First-principles data

β-Si₃N₄(0001) functionalized with NH₂ at 6.0/nm² and NH at 6.0/nm², gain peak (mostly the scissor of NH2 bonded to Si) in the infrared difference spectrum (after less before, reacting groups only, field normal to the surface, 20 cm-1 line width) of the step N-H* + HfI4 → N-HfI3* + HI, 1.5 nm² supercell
functional: r²SCAN+rVV10
remark: not checked against measurements; the product may have lower forms
infrared intensity gained (per cell, as that of one line of the same height): 28 km/mol